Computed values

compound & space group & functional & result \\
\hline
Mg$_3$Pb$_3$S$_4$Se$_2$ & Cm & GLLB-SC & calculated lowest direct bandgap 2.130 eV \\
Ag2InSn & P4/mmm & GGA-PBEsol & formation energy 0.03 eV per atom \\
PbAlS$_2$F & P4/mmm & PET-MAD-S 1.6 (machine-learned potential) & bulk modulus B$_0$ 93 GPa \\
SnSi$_2$Ge$_3$ & Imm2 & r2SCAN+SOC & conduction-band effective mass 0.26 m₀ \\